First-principles data

We ran r2SCAN+rVV10 on the band of the Hf-O stretch of OH bonded to Hf (mixed with the bend of OH bonded to Hf; the 2nd highest in wavenumber of 3 such; one mode per cell) at the reacting site before the step Hf-O-H* + SiH(NMe2)3 → Hf-O-SiH(NMe2)2* + HNMe2 (earlier: HfCl4 binds at O-H and loses Cl as HCl, then H2O replaces the grafted group's Cl with OH, releasing HCl (three times)) on Q³ α-cristobalite SiO₂(101) surface (4.9 SiOH nm⁻²) (1.6 nm² cell) (remark: such values missed their lab check in r2SCAN+rVV10; less sure, as it couples to atoms that were held) and found that its harmonic wavenumber is 616 1/cm.